Calculated properties

r2SCAN gives Ba2Ir2Ge2B (space group C2/m) an interband ε2 (3 eV) of 9.8 and an interband ε2 (5 eV) of 6.6.